DFT results

- yttrium silver tin selenide YAgSnSe₃ [P3m1]: r2SCAN+rVV10 magnetic moment 0.00 μB per atom
- barium tin telluride Ba₃SnTe [Pnma]: r²SCAN magnetic moment 0.00 μB per atom
- lanthanum tristannide [Cmcm]: r²SCAN magnetic moment 0.00 μB per atom
- CuCr₂P₂N₅ [Cmc2₁]: r2SCAN+rVV10 magnetic moment 0.00 μB per atom